F-modified a-HfO2 (O → 2 F, 10.0 per nm²), initially bare, recoil ejection of HfF from the surface, outward normal kick, whole HfF moiety with shared ligands, anchored by 5 Hf-O, 2 Hf-F and 1 F-Hf bonds, Hf 3.97 Å below the highest atom, 1.19 nm² cell, 0 K
functional: r2SCAN
remark: a learned potential made the glass
average Bader charge on the bonded F neighbours prior to recoil: -0.76 e
average Bader charge on the bonded Hf neighbours prior to recoil: 2.79 e
average Bader charge on the bonded O neighbours prior to recoil: -1.32 e